DFT results

## WCrS₂Se₂ in P3m1
vdW-DF-cx results
volume per atom: 18.2 A^3/atom